Calculated properties

Task: estimate the r2SCAN+rVV10 result for a freestanding (010)-oriented antipolar Pbca Hf0.5Zr0.5O2 thin film with a thickness of 6 cation layers (Miller indices referred to a 10.0 × 5.2 × 5.1 Å cell, alternating Hf and Zr planes, 2 HF adsorbed per 51 Å² cell on each surface) (remark: not checked against measurements; sensitive to the arrangement of H).
Answer: average cation–OH bond length for OH coordinated to 2 cations on the lower-vacuum-level face 2.18 Å and mean QTAIM charge of OH bonded to 2 cations at the surface with the lower vacuum energy level -0.65 e

Task: estimate the CCSD(T)//ωB97X-D3(BJ) result for the gas-phase dissociative electron attachment e⁻ + AlMe2(dmp) → AlMe2 + dmp⁻ (dmp: 3-dimethylaminopropyl) (remark: not checked against measurements).
Answer: 0 K thermochemical threshold energy 4.40 eV